## C7H6AuCl3N2 (space group Cc), Au-197 Moessbauer spectrometry
r2SCAN+rVV10 results
quadrupole splitting ΔEQ of Au: 0.83 mm/s
Au-site Vzz: 7.60 ×10²¹ V/m²
gold electric field gradient (EFG) asymmetry parameter: 0.46